DFT results

## In-doped Ti5Si3(10-11)/Si(001) interface (In on Si site), 1.69·10¹⁴ at./cm²
DFT (r2SCAN) results
remark: another sort of site lies lower; the contact is strongly strained; an idealized interface; this method failed its lab check
E_seg (from bulk Si): -1.38 eV
E_seg (relative to bulk Ti5Si3): -2.37 eV
dopant energy difference (Ti5Si3 interior minus Si interior): 0.99 eV